crystal & symmetry & case & theory & remark & result \\
\hline
Fe$_4$Pt$_3$Ni$_7$ intermetallic & P4/mmm, No. 123 & - & PBEsol & - & elastic stiffness constant C$_{13}$ 182.8 GPa; elastic stiffness constant C$_{33}$ 295.5 GPa; elastic stiffness constant C$_{44}$ 125.5 GPa; maximum atom-resolved spin moment 2.715 μ_B; Hill-averaged Poisson ratio 0.312 \\
Fe4CoPt2Ni & P4mm & - & MACE-MPA-0 (machine-learned potential) & - & shear modulus (VRH average) 77.08 GPa; Young's modulus E in the Hill approximation 204.3 GPa; elastic stiffness constant C$_{11}$ 317.3 GPa; elastic stiffness constant C$_{12}$ 88.99 GPa; elastic stiffness constant C$_{13}$ 175.2 GPa; elastic stiffness constant C$_{33}$ 239.7 GPa \\
β-Y$_2$Si$_2$O$_7$ & C2/m, No. 12 & Cu incorporated on the Si sublattice, substitution level 1/6 & PBEsol+DMFT & - & maximum long-time d-shell magnetic moment in the paramagnetic phase 0.610 μ_B; instantaneous d-shell moment (maximum over sites) 1.043 μ_B \\
copper bismuth oxide CuBiO$_3$ & P2$_1$/c, No. 14 & - & vdW-DF3-opt1 & - & calculated min. direct gap 0.869 eV \\
InSbSe & - & freestanding sheet & LDA & doubtful & conduction band minimum below the vacuum level 4.22 eV \\
thallium indium titanium fluoride TlInTiF$_6$ & Cm, No. 8 & S incorporated on the F sublattice (site 3 of 4), substitution level 1/24 & HSE06 & - & calculated width of the largest electronic gap close to E$_F$ 1.445 eV; calculated HOMO-LUMO energy gap ΔE$_{HL}$ 1.445 eV; total magnetization of the cell 1 μ_B; maximum atom-resolved spin moment 0.200 μ_B \\
BaCu4P2 & R-3m & Pb substituting for Cu (6-fold site), 1 in 16 & PBEsol & - & electronic DOS in a window of about ±0.4 eV centered on the Fermi energy 0.262 states/eV per atom \\
Ba2Si & P31m & Bi substituting for Si (3-fold site), 1 in 9 & MACE-MPA-0 (machine-learned potential) & - & energy of substitution -1.60 eV \\
Pt$_2$Al$_3$ intermetallic & P$\bar{3}$m1, No. 164 & Zn incorporated on the Al sublattice (11-fold site), substitution level 1/27 & r2SCAN & - & lattice parameter a 4.207 Å; unit-cell parameter c 5.199 Å; average bond length at the dopant site (11 nearest neighbors) 2.803 Å; per-atom volume change ΔV/V$_0$ 0.013 % \\
Ti4AgAl5 & P4/mmm & neutral Ti vacancy (site 2 of 2), 40-atom cell, from the pure elements & PET-OMAD-S (machine-learned potential) & - & energy of formation 2.00 eV \\
lanthanum nickel silver silicide LaNiAgSi$_2$ & P4/nmm, No. 129 & - & r2SCAN & - & lattice parameter a 4.206 Å; unit-cell parameter c 10.04 Å \\
magnesium lead sulfide MgPb$_3$S$_4$ & C2/m, No. 12 & Ag incorporated on the Mg sublattice, substitution level 1/6 & r2SCAN & - & calculated width of the largest electronic gap close to E$_F$ 0.556 eV; calculated HOMO-LUMO energy gap ΔE$_{HL}$ 0.000 eV \\
Mn$_2$Bi$_3$ intermetallic & - & thin (0001)-oriented layer, ca. 9 Å thick, outermost manganese exchanged for chromium & AM05 & - & electronic DOS in a window of about ±0.2 eV centered on the Fermi energy 0.787 states/eV per atom; spin polarisation in the vicinity of the Fermi level 11.20 %; maximum atom-resolved spin moment 4.336 μ_B \\
La$_2$Cu$_4$Zn$_3$In intermetallic & P$\bar{4}$m2, No. 115 & neutral vacant Cu site (site 2 of 3), 30-atom simulation cell, with respect to the elemental phases & PET-MAD-S 1.6 (machine-learned potential) & - & energy of formation 0.52 eV \\
Co2PtNi & I4/mmm & (100) surface, 5.4 Å film & WC & - & magnetic moment per atom 1.25 μB per atom \\
Sc$_6$ZnAl$_5$ intermetallic & Cmmm, No. 65 & (010) slab, t$_{film}$ = 21.2 Å & SG4 & - & vacuum work function 3.76 eV \\